Simulation summary

## zirconium tungsten telluride ZrWTe8 in P422, +2.4% biaxial strain in the (001) plane
PET-MAD-S 1.6 (machine-learned potential) results
ΔE vs. the undeformed cell: 8.860 meV per atom
⟨σ∥⟩ (tension positive): 1.827 GPa

## Bi2TeSe in P3m1, +2.25% biaxial strain in the (0001) plane
revPBE+D3(BJ) results
ΔE vs. the undeformed cell: 6.547 meV per atom
⟨σ∥⟩ (tension positive): 1.498 GPa

## Sb4S3Te3 in C2/m, +2% biaxial strain in the (001) plane, other dimensions held
PBE+D3(BJ) results
ΔE vs. the undeformed cell: 5.307 meV per atom
⟨σ∥⟩ (tension positive): 1.435 GPa

## emplectite (CuBiS2), +2.4% biaxial strain in the (001) plane
PET-OMat-S (machine-learned potential) results
ΔE vs. the undeformed cell: 4.684 meV per atom
⟨σ∥⟩ (tension positive): 1.327 GPa

## Ga2AlPAs2 in P3m1, -1.2% uniaxial strain along [0001]
PW91 results
ΔE vs. the undeformed cell: 1.363 meV per atom
σ_uniaxial (tensile > 0): -1.591 GPa

## Ga4Se3S in P3m1, +1.2% shear strain between [11-20] and [0001]
CHGNet 0.3.0+D3(BJ) (machine-learned potential) results
ΔE vs. the undeformed cell: 0.027 meV per atom
shear component of the stress tensor: 0.049 GPa

## W-Mo-Pt compound WMoPt2 in Pm, +3% uniaxial strain along [001]
PET-MAD-S 1.6 (machine-learned potential) results
ΔE vs. the undeformed cell: 11.77 meV per atom
σ_uniaxial (tensile > 0): 8.063 GPa

## cubic BaSnO3 in Pm-3m, -1.5% biaxial strain in the (111) plane
PET-MAD-S 1.6 (machine-learned potential) results
ΔE vs. the undeformed cell: 6.663 meV per atom
⟨σ∥⟩ (tension positive): -5.133 GPa

## Ti-Nb-Mo-Co compound TiNb2MoCo8 in P-4m2, +2% biaxial strain in the (100) plane, other dimensions held
DFT-PBE results
remark: doubtful
ΔE vs. the undeformed cell: 13.30 meV per atom

## ZrTiSiGe in Pmm2, -1.5% uniaxial strain along [100]
PET-OMat-S (machine-learned potential) results
ΔE vs. the undeformed cell: -0.491 meV per atom
σ_uniaxial (tensile > 0): -0.278 GPa

## hafnium zirconium niobium oxide HfZr2NbO8 in P-4m2, +0.75% biaxial strain in the (001) plane
DFT-PBE results
ΔE vs. the undeformed cell: 1.970 meV per atom
⟨σ∥⟩ (tension positive): 4.021 GPa

## platinum selenide PtSe2, atomically thin sheet, -1.5% biaxial strain in its plane
GFN1-xTB (tight binding) results
ΔE vs. the undeformed cell: 3.860 meV per atom
average in-plane stress σ2D (+ tensile, − compressive): -1.061 N/m